Simulation summary

Q: What does GGA-PBE give for TaMoCN (P3m1)?
A: The mass per unit volume is 11.73 g/cc, the ΔE vs. competing phases is 69 meV atom⁻¹, the cohesive energy E_c is 7.46 eV/atom and the N(E_F) is 0.14 per eV per atom.

Q: What does GGA-PBE give for Li2BaGeSe4 (I-42m) (no spin)?
A: The mass per unit volume is 4.26 g/cc and the cohesive energy E_c is 3.58 eV/atom.
As measured, Li2BaGeSe4 (tetragonal, I-42m) has a density of 4.431 g/cm³ (calculated from X-ray cell).

Task: estimate the r²SCAN result for K₂HgBr₄ (Fd3̄m).
Answer: mass per unit volume 3.78 g/cc, ΔE vs. competing phases 39 meV atom⁻¹ and cohesive energy E_c 2.41 eV/atom

Q: What does r2SCAN+rVV10 give for matlockite (PbClF) (P4/nmm)?
A: The mass per unit volume is 7.24 g/cc, the ΔE vs. competing phases is -47 meV atom⁻¹ and the cohesive energy E_c is 3.86 eV/atom.
Experiment gives it a density of 7.11 g/cm³ (single crystal).

Task: estimate the r²SCAN result for KNaBi2Ti4O12 (Amm2).
Answer: mass per unit volume 5.59 g/cc, ΔE vs. competing phases 10 meV atom⁻¹ and cohesive energy E_c 5.61 eV/atom

Q: What does r²SCAN give for LiPF₆ (R3̄)?
A: The mass per unit volume is 2.96 g/cc, the ΔE vs. competing phases is -73 meV atom⁻¹ and the cohesive energy E_c is 4.24 eV/atom.
Measurements on it find a density of 2.84 g/cm³.

Task: estimate the GGA-PBE result for Cs2KBiF6 (Fm-3m).
Answer: mass per unit volume 4.47 g/cc, ΔE vs. competing phases -34 meV atom⁻¹ and cohesive energy E_c 3.84 eV/atom

Task: estimate the r²SCAN result for Na3AuNb2O4 (R-3m).
Answer: mass per unit volume 6.84 g/cc, ΔE vs. competing phases 52 meV atom⁻¹, cohesive energy E_c 5.08 eV/atom and N(E_F) 0.06 per eV per atom

Q: What does r2SCAN+U give for Fe₃PdF₁₂ (C2/c)?
A: The mass per unit volume is 4.13 g/cc.

Q: What does r²SCAN give for Ce2NTe (R-3m)?
A: The mass per unit volume is 7.38 g/cc, the ΔE vs. competing phases is 152 meV atom⁻¹, the cohesive energy E_c is 5.31 eV/atom and the N(E_F) is 0.63 per eV per atom.

Q: What does r²SCAN give for KSb(PO4)2 (R-3)?
A: The mass per unit volume is 3.47 g/cc, the ΔE vs. competing phases is -22 meV atom⁻¹ and the cohesive energy E_c is 4.92 eV/atom.

Task: estimate the r²SCAN result for MgMo₃S₄ (P1̄).
Answer: mass per unit volume 5.16 g/cc, ΔE vs. competing phases -16 meV atom⁻¹ and cohesive energy E_c 4.79 eV/atom